| Compound | System | Functional | Remark | Result |
|---|---|---|---|---|
| the aqueous equilibrium [HfF6]²⁻ + F⁻ ⇌ [HfF7]³⁻ | - | ωB97M-V/C-PCM//B3LYP-D4 with no outer waters | the same calculation in ωB97M-V/SMD missed its lab check | log K for binding at 25 °C -4.2 |
| the aqueous equilibrium [Cr(NH3)4(H2O)2]³⁺ + NH3 ⇌ [Cr(NH3)5(H2O)]³⁺ + H2O | - | LC-ωPBE-D3(BJ)/SMD//B3LYP-D4 with no outer waters | the same calculation in ωB97M-V/SMD missed its lab check; the method's mean absolute error on like measurements is 8.8 log units | log K for binding at 25 °C 6.8 |
| aqueous equilibrium [Fe(H2O)6]³⁺ + C10H12N2O8⁴⁻ ⇌ [Fe(C10H12N2O8)(H2O)]⁻ + 5 H2O | ligand, in any protonation state: ethylenediaminetetraacetate | ωB97M-V/SMD//B3LYP-D4 with no outer waters | this method missed its lab check; the method's mean absolute error on like measurements is 8.1 log units; a ligand is largely a radical, so the oxidation state is only formal | log K for binding at 25 °C 71.5; Δ_rG° at 25 °C -407.9 kJ/mol |
| aqueous complex formation ([Ni(H2O)6]^2+ + C3H5NO2S^2- = [Ni(C3H5NO2S)(H2O)3] + 3 H2O) | ligand, in any protonation state: L-cysteinate | LC-ωPBE-D3(BJ)/SMD//B3LYP-D4 with no outer waters | the same calculation in ωB97M-V/SMD missed its lab check; the method's mean absolute error on like measurements is 8.8 log units | log K for binding at 25 °C 32.4 |
| the aqueous equilibrium [InF3(H2O)4] + F⁻ ⇌ [InF4(H2O)2]⁻ + 2 H2O | - | PBE0-D3(BJ)/SMD//B3LYP-D4 with no outer waters | the same calculation in ωB97M-V/SMD missed its lab check; the method's mean absolute error on like measurements is 8.8 log units | log K for binding at 25 °C 18.2 |
| aqueous-phase ligand exchange [Ru(H2O)6]²⁺ + C2H3O2⁻ → [Ru(C2H3O2)(H2O)5]⁺ + H2O | ligand, in any protonation state: acetate | r²SCAN-D4/SMD//B3LYP-D4 with no outer waters | the same calculation in ωB97M-V/SMD missed its lab check; the method's mean absolute error on like measurements is 8.8 log units | log K for binding at 25 °C 10.1 |
| the aqueous equilibrium [Zn(H2O)6]²⁺ + C7H5O2⁻ ⇌ [Zn(C7H5O2)(H2O)5]⁺ + H2O | ligand, in any protonation state: benzoate | ωB97M-V/SMD//B3LYP-D4 with no outer waters | this method missed its lab check; the method's mean absolute error on like measurements is 8.1 log units | log K for binding at 25 °C 6.1; Δ_rG° at 25 °C -35.0 kJ/mol |
| ligand exchange [Zn(H2O)6]²⁺ + CH3S⁻ ⇄ [Zn(CH3S)(H2O)4]⁺ + 2 H2O in aqueous medium | ligand, in any protonation state: methanethiolate | ωB97M-V/SMD//B3LYP-D4 with no outer waters | this method missed its lab check; the method's mean absolute error on like measurements is 8.1 log units | log K for binding at 25 °C 15.6; Δ_rG° at 25 °C -89.1 kJ/mol |
| the aqueous equilibrium [Ga(NH3)(H2O)5]³⁺ + NH3 ⇌ [Ga(NH3)2(H2O)4]³⁺ + H2O | - | ωB97M-V/SMD//B3LYP-D4 with no outer waters | this method missed its lab check; the method's mean absolute error on like measurements is 8.1 log units | log K for binding at 25 °C 7.5; Δ_rG° at 25 °C -42.8 kJ/mol |
| aqueous equilibrium [In(H2O)6]³⁺ + C10H12N2O8⁴⁻ ⇌ [In(C10H12N2O8)(H2O)2]⁻ + 4 H2O | ligand, in any protonation state: ethylenediaminetetraacetate | ωB97M-V/SMD//B3LYP-D4 with 12 explicit outer waters | this method missed its lab check; the method's mean absolute error on like measurements is 1.8 log units | log K for binding at 25 °C 40.3; Δ_rG° at 25 °C -229.8 kJ/mol |
| the aqueous equilibrium [Zn(H2O)6]²⁺ + SO3²⁻ ⇌ [Zn(SO3)(H2O)5] + H2O | ligand, in any protonation state: sulfite | r²SCAN-D4/SMD//B3LYP-D4 with 12 explicit outer waters | the same calculation in ωB97M-V/SMD missed its lab check; the method's mean absolute error on like measurements is 1.9 log units | log K for binding at 25 °C 6.0 |
| the aqueous equilibrium [Cu(H2O)6]²⁺ + C2H3O2⁻ ⇌ [Cu(C2H3O2)(H2O)5]⁺ + H2O | ligand, in any protonation state: acetate | r²SCAN-D4/SMD//B3LYP-D4 with 12 explicit outer waters | the same calculation in ωB97M-V/SMD missed its lab check; the method's mean absolute error on like measurements is 1.9 log units | log K for binding at 25 °C 3.4 |
| ligand exchange [Zn(H2O)6]²⁺ + C3H6NO2⁻ ⇄ [Zn(C3H6NO2)(H2O)4]⁺ + 2 H2O in aqueous medium | ligand, in any protonation state: β-alaninate | r²SCAN-D4/SMD//B3LYP-D4 with 12 explicit outer waters | the same calculation in ωB97M-V/SMD missed its lab check; the method's mean absolute error on like measurements is 1.9 log units | log K for binding at 25 °C 5.4 |
| ligand substitution [Cu(H2O)6]²⁺ + SO4²⁻ ⇄ [Cu(SO4)(H2O)5]⁰ + H2O in aqueous medium | ligand, in any protonation state: sulfate | ωB97M-V/SMD//B3LYP-D4 with 12 explicit outer waters | this method missed its lab check; the method's mean absolute error on like measurements is 1.8 log units | log K for binding at 25 °C 4.8; Δ_rG° at 25 °C -27.3 kJ/mol |
| the aqueous equilibrium [Ce(H2O)8]³⁺ + C3H2O4²⁻ ⇌ [Ce(C3H2O4)(H2O)8]⁺ | ligand, in any protonation state: malonate | ωB97M-V/C-PCM//B3LYP-D4 with no outer waters | the same calculation in ωB97M-V/SMD missed its lab check | log K for binding at 25 °C 24.4 |
| the aqueous equilibrium [SnF2(H2O)4]²⁺ + F⁻ ⇌ [SnF3(H2O)3]⁺ + H2O | - | PBE0-D3(BJ)/SMD//B3LYP-D4 with no outer waters | the same calculation in ωB97M-V/SMD missed its lab check; the method's mean absolute error on like measurements is 8.8 log units | log K for binding at 25 °C 27.9 |
| aqueous complex formation ([Co(H2O)6]^2+ + CO3^2- = [Co(CO3)(H2O)4] + 2 H2O) | ligand, in any protonation state: carbonate | r²SCAN-D4/SMD//B3LYP-D4 with 12 explicit outer waters | the same calculation in ωB97M-V/SMD missed its lab check; the method's mean absolute error on like measurements is 1.9 log units | log K for binding at 25 °C 9.2 |
| the aqueous equilibrium [In(H2O)6]³⁺ + N2H4 ⇌ [In(N2H5)(OH)(H2O)4]³⁺ + H2O | ligand, in any protonation state: hydrazine | DLPNO-CCSD(T)/CBS//B3LYP-D4 plus ωB97M-V/SMD solvation with no outer waters | the same calculation in ωB97M-V/SMD missed its lab check; the method's mean absolute error on like measurements is 9.5 log units | log K for binding at 25 °C 5.5 |
| ligand exchange reaction [Ni(H2O)6]²⁺ + C5H5N → [Ni(C5H5N)(H2O)5]²⁺ + H2O in water | ligand, in any protonation state: pyridine | PBE0-D3(BJ)/SMD//B3LYP-D4 with 12 explicit outer waters | the same calculation in ωB97M-V/SMD missed its lab check; the method's mean absolute error on like measurements is 2.2 log units | log K for binding at 25 °C 6.9 |
| reaction [Ga(H2O)6]³⁺ + C2H8N2 ⇌ [Ga(C2H8N2)(H2O)4]³⁺ + 2 H2O in aqueous solution | ligand, in any protonation state: ethylenediamine | ωB97M-V/SMD//B3LYP-D4 with no outer waters | this method missed its lab check; the method's mean absolute error on like measurements is 8.1 log units | log K for binding at 25 °C 17.9; Δ_rG° at 25 °C -102.4 kJ/mol |
| aqueous-phase ligand exchange between [RuF3(H2O)3] and F⁻ yielding [RuF4(H2O)2]⁻ + H2O | - | ωB97M-V/SMD//B3LYP-D4 with no outer waters | this method missed its lab check; the method's mean absolute error on like measurements is 8.1 log units | log K for binding at 25 °C 12.6; Δ_rG° at 25 °C -72.0 kJ/mol |
| ligand substitution [Co(H2O)6]²⁺ + SO3²⁻ ⇄ [Co(SO3)(H2O)5]⁰ + H2O in aqueous medium | ligand, in any protonation state: sulfite | ωB97M-V/C-PCM//B3LYP-D4 with no outer waters | the same calculation in ωB97M-V/SMD missed its lab check | log K for binding at 25 °C 22.0 |
| the aqueous equilibrium [Cu(H2O)6]²⁺ + C2F3O2⁻ ⇌ [Cu(C2F3O2)(H2O)5]⁺ + H2O | ligand, in any protonation state: trifluoroacetate | ωB97M-V/C-PCM//B3LYP-D4 with no outer waters | the same calculation in ωB97M-V/SMD missed its lab check | log K for binding at 25 °C 8.3 |
| reaction [Bi(H2O)8]³⁺ + CH2N5⁻ ⇌ [Bi(CH3N5)(OH)(H2O)4]²⁺ + 3 H2O in aqueous solution | ligand, in any protonation state: 5-aminotetrazolate | PBE0-D3(BJ)/SMD//B3LYP-D4 with 12 explicit outer waters | the same calculation in ωB97M-V/SMD missed its lab check; the method's mean absolute error on like measurements is 2.2 log units | log K for binding at 25 °C 4.6 |
| aqueous equilibrium [Ce(H2O)9]⁴⁺ + C2H3O2⁻ ⇌ [Ce(C2H4O2)(OH)(H2O)7]³⁺ + H2O | ligand, in any protonation state: acetate | ωB97M-V/SMD//B3LYP-D4 with no outer waters | this method missed its lab check; the method's mean absolute error on like measurements is 8.1 log units | log K for binding at 25 °C 15.0; Δ_rG° at 25 °C -85.6 kJ/mol |
| aqueous equilibrium [Ga(H2O)6]³⁺ + C2H4O7P2⁴⁻ ⇌ [Ga(C2H5O7P2)(OH)(H2O)2]⁻ + 3 H2O | ligand, in any protonation state: 1-hydroxyethane-1,1-diphosphonate | ωB97M-V/C-PCM//B3LYP-D4 with no outer waters | the same calculation in ωB97M-V/SMD missed its lab check | log K for binding at 25 °C 82.5 |
| reaction [In(H2O)6]³⁺ + C4H4O4²⁻ ⇌ [In(C4H4O4)(H2O)5]⁺ + H2O in aqueous solution | ligand, in any protonation state: succinate | r²SCAN-D4/SMD//B3LYP-D4 with 12 explicit outer waters | the same calculation in ωB97M-V/SMD missed its lab check; the method's mean absolute error on like measurements is 1.9 log units | log K for binding at 25 °C 9.0 |
| the aqueous equilibrium [ZnCl(H2O)5]⁺ + Cl⁻ ⇌ [ZnCl2(H2O)2] + 3 H2O | - | DLPNO-CCSD(T)/CBS//B3LYP-D4 plus ωB97M-V/SMD solvation with no outer waters | the same calculation in ωB97M-V/SMD missed its lab check; the method's mean absolute error on like measurements is 9.5 log units | log K for binding at 25 °C 13.7 |
| [Ru(H2O)6]³⁺ + N2H4 ⇌ [Ru(N2H4)(H2O)5]³⁺ + H2O in water | ligand, in any protonation state: hydrazine | LC-ωPBE-D3(BJ)/SMD//B3LYP-D4 with no outer waters | the same calculation in ωB97M-V/SMD missed its lab check; the method's mean absolute error on like measurements is 8.8 log units | log K for binding at 25 °C 14.1 |
| aqueous equilibrium [Fe(CN)5(H2O)]³⁻ + CN⁻ ⇌ [Fe(CN)6]⁴⁻ + H2O | ligand, in any protonation state: cyanide | ωB97M-V/C-PCM//B3LYP-D4 with no outer waters | the same calculation in ωB97M-V/SMD missed its lab check; a species may have a lower form | log K for binding at 25 °C 6.4 |
| reaction [Hg(H2O)6]²⁺ + C2H8N2 ⇌ [Hg(C2H8N2)(H2O)4]²⁺ + 2 H2O in aqueous solution | ligand, in any protonation state: ethylenediamine | PBE0-D3(BJ)/SMD//B3LYP-D4 with 12 explicit outer waters | the same calculation in ωB97M-V/SMD missed its lab check; the method's mean absolute error on like measurements is 2.2 log units; a structure keeps a stray imaginary mode | log K for binding at 25 °C 14.3 |
| reaction [Y(H2O)8]³⁺ + SO4²⁻ ⇌ [Y(SO4)(H2O)7]⁺ + H2O in aqueous solution | ligand, in any protonation state: sulfate | DLPNO-CCSD(T)/CBS//B3LYP-D4 plus ωB97M-V/SMD solvation with no outer waters | the same calculation in ωB97M-V/SMD missed its lab check; the method's mean absolute error on like measurements is 9.5 log units | log K for binding at 25 °C 12.5 |